DFT results

rigid-ion Morse (force field) run on ordered Ge₀.₇₅Si₀.₂₅O₂ (#3), [001]–[010] shear strain: +4.5% finished: strain energy per atom = 4.967 meV atom⁻¹, shear stress σs = 3.837 GPa
DFT-PBEsol run on ordered Ga₀.₅Al₀.₅Sb₀.₂₅As₀.₇₅ (#38), +0.75% [010] uniaxial strain finished: strain energy per atom = 0.419 meV atom⁻¹, uniaxial normal stress (compression negative) = 0.736 GPa